First-principles data

The metal atom (of those within 4 Å) whose 1s level changes most at an O vacancy (charge +2) in low-density non-crystalline InGaZnO₄ (mass density 5.24 g/cm³) was studied in HSE06 ΔSCF on r2SCAN geometries (remark: not checked against measurements; a learned potential made the glass; some sites aren't minima in HSE06; some sites include a lasting rearrangement of the glass), where its 1σ width of the In 3d core-level shift (CLS) distribution for the 6 sites where that species is In equals 0.38 eV.